compound; case; functional; remark; ΔETS relative to the clean surface (gas-phase reference for both) [eV]
reaction AlH(CH3)2* → AlH(CH3)* + CH3* on Al/Sc-terminated Al3Sc(111) precovered with 4.3 N(CH3)2 per nm²; A = 1.16 nm²; RPBE//rev-vdW-DF2; "the barrier may be far too high, as the path may not begin at the reactant's lowest pose; the surface itself rearranges; it binds differently on the clean surface"; 1.86
reaction MoCp2Cl2* + O* → Mo(cyclo[CCHCHCHCH])CpCl2* + OH* on Mo(110) precovered with 9.1 O per nm²; A = 1.75 nm²; RPBE//rev-vdW-DF2; "the barrier may be far too high, as the path may not begin at the reactant's lowest pose; the clean surface's value is doubtful; the clean surface was searched harder than the layer; it binds differently on the clean surface; the clean surface's cell may differ in width"; 2.39